When the etch step (*Si)SiH3 + HF(g) + H2O(g) → *SiH + H2O(g) + SiH3F(g) (HF breaking the last Si-Si back bond, with H2O as the proton's relay) on Si(111), with one H on each top Si atom (1.15 nm² cell) is calculated with transition-state theory on r²SCAN+rVV10 (remark: this method missed its lab check on barriers), the common logarithm of the rate coefficient in s⁻¹ for crossing the barrier from the adsorbed state at 25 °C is -11.8, the common logarithm of the rate coefficient in s⁻¹ for crossing the barrier from the adsorbed state at 250 °C is -2.9 and the common logarithm of the rate coefficient in s⁻¹ for crossing the barrier from the adsorbed state at 600 °C is 1.7.
When the etch step (*O)3Ge(OH) + HF(g) + H2O(g) → (*O)3GeF + H2O(g) + H2O(g) (HF replacing OH, with H2O as the proton's relay; Ge in place of the reacting Si atom) on α-cristobalite SiO₂(101) surface with 4.9 single silanols/nm² (simulation cell of 1.63 nm²) is calculated with transition-state theory on r²SCAN+rVV10 (remark: this method missed its lab check on barriers; a lower path may exist; the products lie above the transition state), the common logarithm of the rate coefficient in s⁻¹ for crossing the barrier from the adsorbed state at 25 °C is 1.7, the common logarithm of the rate coefficient in s⁻¹ for crossing the barrier from the adsorbed state at 250 °C is 6.1 and the common logarithm of the rate coefficient in s⁻¹ for crossing the barrier from the adsorbed state at 600 °C is 8.4.
We ran transition-state theory on RPBE//r²SCAN+rVV10 on the reaction CH3* + H* → CH4(g) (recombinative desorption) at two neighbouring top atoms (Ge-CH3 and Ge-H) on Si(111) with H termination away from the reaction site (A = 1.15 nm² per surface cell) (remark: r2SCAN+rVV10 missed its lab check on barriers; a state with two lone dangling bonds may have a lower, spin-polarized form) and found that its common logarithm of the reaction rate constant over the barrier (s⁻¹) at T = 400 °C is -4.3, its common logarithm of the reaction rate constant over the barrier (s⁻¹) at T = 600 °C is -0.3, its common logarithm of the reaction rate constant over the barrier (s⁻¹) at T = 800 °C is 2.3 and its common logarithm of the reaction rate constant over the barrier (s⁻¹) at T = 1000 °C is 4.0.